DFT results

As measured, MnO2 (β, P42/mnm) has an electron affinity of 5.29 eV (pyrolytic, high vacuum after heat treatment). r2SCAN+U+rVV10 gives hollandite-type manganese dioxide (110) an ionization potential (semilocal DFT) of 8.08 eV and an electron affinity χ from a semilocal functional of 6.19 eV.
a hydrogen-like model (on r2SCAN+rVV10's band mass) gives the F interstitial (F_i) in CdSnAsP (space group #24) (remark: a hydrogen-like estimate) an energy of the defect's acceptor level (E_VBM = 0) of 0.03 eV and a deepest defect level measured from the nearest band edge of 0.03 eV.